Crystal & System & Method & Remark & Core-level W 4f7/2 binding energy (from the Fermi level, calibrated to one measured line) [eV] & Core-level W 4f7/2 binding-energy shift (relative to the substrate's own line) [eV] \\
\hline
bare W(110) & surface W atom (bonded to 10 W, and to O and C of the adsorbate; level with the adsorbate-free surface's top heavy atom; one of 2 alike) beside intact adsorbed CoCp(CO)2, coverage 0.88 per nm² & RPBE ΔSCF on r2SCAN+rVV10 geometries & its lab check passed, but had no case like this; at best metastable, as a reacted form is lower & 31.47 & 0.07 \\